formula, case, theory, remark, apparent activation energy relative to the separated reactants [eV], ΔE‡ (from the adsorbed state) [eV]
amorphous HfO2 with 6.7 OH per 100 Å² of surface, "reaction [C8H17O3P]H* + Hf(NMe2)4 → [C8H17O3P]Hf(NMe2)3* + HNMe2 (Hf(NMe2)4 = tetrakis(dimethylamido)hafnium) at a full inhibitor layer of octylphosphonic acid (bound by OctPO3H2 + OH* → PC8H17O3* + H* + H2O; 5.0 per nm²), less one molecule per cell,, 1.19 nm² of surface per supercell", r2SCAN+rVV10, "not checked against measurements; from a constrained structure, not a true saddle; one patch of a glass that a learned potential made; the reference layer relaxed to a lower form", 3.58, 4.31